First-principles data

hybrid DFT (HSE06) predicts that F replacing C neighboring an O interstitial in 4H-carborundum in P63mc, #186 (ground-state configuration in each charge state) (remark: not checked against measurements) has a (+1/0) thermodynamic transition level above the valence band edge of 2.78 eV, a pressure coefficient of the energy separation from the VBM up to the (+1/0) level of 5 meV/GPa and a pressure coefficient of EC − ε(+1/0) of -2 meV/GPa.

DFT (r2SCAN) gives C replacing O neighboring a H interstitial in beta-gallia in C2/m, #12 (ground-state configuration in each charge state) (remark: not checked against measurements) a lowest eigenvalue of the elastic dipole tensor in charge state -1, with the Fermi level at the VBM (positive for lattice expansion) of 8.7 eV, a middle of the three eigenvalues of the elastic dipole P, charge state q = -1, Fermi level pinned at the VBM, P > 0 for expansion of 9.3 eV and a most positive principal value of the elastic dipole tensor for charge state -1, Fermi level pinned at the VBM (positive for an expansive defect) of 11.2 eV.

PBEsol on r2SCAN+rVV10 geometries gives the rutile polymorph of TiO2 ((101) film strained 25% of the way to the lattice of MoO2, space group P1, the ideal rutile cell's axes) (remark: this method missed its lab check; its symmetry isn't settled) an ε∞ along a of 7.18, an ε^∞_bb of 7.27 and an optical permittivity ε∞ along c of 8.83.

r2SCAN+rVV10 predicts that TiCl4 on the chlorinated monoclinic HfO2 (-111) surface (Cl: 2.3 terminal, 6.9 bridging per nm²) (undissociated, 0.76 molecules/nm²) has an E_def(surface) of 0.00 eV, a deformation energy of the adsorbate of 0.00 eV, an adsorbate-surface interaction energy relative to the deformed fragments of -0.38 eV, a non-local dispersion part of the adsorption energy of -0.29 eV, a zero-point energy change upon adsorption (ΔZPE) of 0.01 eV and a maximum harmonic frequency of the adsorbate of 507 1/cm.

ωB97M-V//r2SCAN+rVV10 predicts that the reaction O-[C4H12NSi]* + Hf(MeCp)2Me2 → O-Hf(MeCp)2Me* + [C4H12NSi]Me (Hf(MeCp)2Me2 = dimethylbis(methylcyclopentadienyl)hafnium) at a full inhibitor layer of bis(dimethylamino)dimethylsilane (bound by SiMe2(NMe2)2 + H* → SiC4H12N* + C2H7N; 2.1 per nm²) on amorphous SiO2 with 4.1 OH per nm² (1.45 nm² cell) (remark: not checked against measurements; one patch of a glass that a learned potential made; the slab has a lower form) has a reaction energy with the products still adsorbed, referenced to the separated reactants of -0.15 eV and an overall reaction energy, separated reactants to separated products of -0.33 eV.

optB86b-vdW on r2SCAN geometries gives Ta replacing Ti in titanium trialuminide (TiAl3) in I4/mmm, #139 (Δμi ≤ 0 and vacancy E_f ≥ 0 as the only bounds on the rich limits, no limits from other compounds) (remark: not checked against measurements) a heat of solution of bulk tantalum at the Ti-rich limit of 0.26 eV and a heat of solution of bulk tantalum at the Al-rich limit of -1.35 eV.

ωB97M-V//ωB97X-D3(BJ) predicts that removal of one neutral bromine atom from gaseous CHBrI2⁻ to leave CHI2⁻ (remark: not checked against measurements) has a fragmentation energy at 0 K of 1.97 eV.

optB88-vdW//rev-vdW-DF2 predicts that the reaction N2H4* → NH2NH* + H* on Mo(110) precovered with 1.1 PhEt per nm² (1.75 nm² cell, PhEt: ethylbenzene) (remark: the same calculation in rev-vdW-DF2 missed its lab check on clean surfaces' barriers; any barrier to entering the layer is left out) has a transition-state level on the energy profile, with the gas-phase reactant as zero of -0.98 eV.

rev-vdW-DF2//r2SCAN+rVV10 gives the reaction AlCl3(g) + H* → AlCl2* + HCl(g) (exchange with a surface group; the molecule's Cl atom bonds to the surface group's H atom, and the rest of the molecule stays on the surface) at a surface Al atom on H-covered AlN(0001) surface (three out of four top-layer atoms carry H, 1.00 nm² simulation cell) (remark: not checked against measurements) a ΔE_ads before reaction (negative if bound) of -2.79 eV, a reaction energy ΔE, separated reactants → separated products of -0.39 eV, an energy of the adsorbed products relative to the separated reactants, before desorption of -0.69 eV and a desorption energy of the gas-phase product of 0.29 eV.

r2SCAN+rVV10 gives the reaction O-Ti(OiPr)3* + H2O → O-Ti(OH)(OiPr)2* + iPrOH (co-reactant's ligand exchange; following O-H* + Ti(OiPr)4 → O-Ti(OiPr)3* + iPrOH; the grafted Ti is bonded to one O and one OH of the surface) on hydroxylated anatase TiO2(001), with 4.7 terminal OH per nm² (1.28 nm² cell) (remark: other bonds change too; the saddle covers only a later part of the step) a TS distance between the Ti and O atoms that become bonded of 2.05 angstrom, a TS bond distance H-O, shorter of the two bonds formed in the reaction of 0.97 angstrom, a TS bond distance H-O, longer of the two bonds formed in the reaction of 1.19 angstrom, a TS bond length of the shorter of the two O–H bonds that are cleaved of 1.23 angstrom, a transition-state interatomic distance of the O–H bond broken in the reaction, larger of two values of 3.11 angstrom and a d(Ti–O) at the TS (bond cleaved) of 2.11 angstrom.

ωB97M-V/SMD//B3LYP-D4 with no outer waters gives Fe(C2H6O2)(H2O)4³⁺ (aq) (octahedral, sextet, ligand bound by 2 alcohol OH, protonated at coordinated alcohol O ×2; ligand, in any protonation state: ethylene glycol) a HOMO energy of -12.019 eV, a LUMO eigenvalue (state may have diffuse character) of -2.705 eV, a solvation free energy (continuum model) of -1882.7 kJ mol⁻¹ and a total dipole moment (COM origin) of 5.00 D.

hybrid DFT (HSE06) gives O at an interstitial site in amorphous In-Zn oxide (In:Zn = 1:1 at. ratio) (at a site where it rests at charge 0 as a peroxide ion, with O bonded to Zn at 2.16 Å, In at 2.18 Å, In at 2.30 Å, and O bonded to Zn at 2.16 Å, In at 2.16 Å, In at 2.39 Å, Fermi level at the conduction band minimum, against ½O2) (remark: a learned potential made the glass; not checked against measurements, and a related check on crystals missed; one site in one model) an E_f (q = 0) of 0.93 eV and an E_f (q = -2) of -0.45 eV.

r2SCAN + T-matrix and Boltzmann transport predicts that Ge replacing In in indium monophosphide (InP) (1×10²⁰ cm⁻³ of defects in the +1 charge state, neglecting phonon-carrier scattering) (remark: this method missed its lab check on dopants that give free carriers; the defect's scattering is probably a little low) has a kL (T = 300 K, boundary scattering length 20 nm) of 3.99 W/(m K), a kL (T = 300 K, boundary scattering length 100 nm) of 9.45 W/(m K) and a kL (T = 300 K, boundary scattering length 1000 nm) of 21.3 W/(m K).

RPBE//rev-vdW-DF2 predicts that the reaction MoH2(Cp)* → MoH(Cp)* + H* on Si-terminated tetragonal MoSi2(112) has an activation energy from the adsorbed reactant of 0.02 eV.

HSE06 on r2SCAN geometries gives an O atom (bonded to 2 In, 1 Ga and 1 Zn; 2.86 Å from the defect) at interstitial H (charge -1; as a hydroxyl; nearest metals Ga at 2.5 Å, Ga at 2.6 Å, Zn at 2.7 Å, Zn at 2.7 Å and Zn at 3.0 Å) in amorphous In-Ga-Zn oxide (In:Ga:Zn = 2:1:2) (remark: such values missed their lab check; a learned potential made the glass; it may ionize in a larger cell; metals trap two of the electrons, and in HSE06 such forms are almost never as stable as charge +1; includes a lasting rearrangement of the glass) a C_Q (e²qQ/h) of ¹⁷O of -1.78 MHz.

DFT (LDA) gives perovskite SrTiO3 with 3 Ba for Sr in 4 formula units (lowest arrangement found, (001) film clamped to the lattice of SrMoO3, space group Pm, pseudocubic axes a ≤ b) (remark: not checked against measurements; for one orientation of the dopants; the cell is polar, so this may be a frozen ferroelectric's response; omits the quantum motion that keeps real SrTiO3 non-polar; includes local shifts around the defects) a point-charge polarization with formal ionic charges of 15.0 μC cm⁻².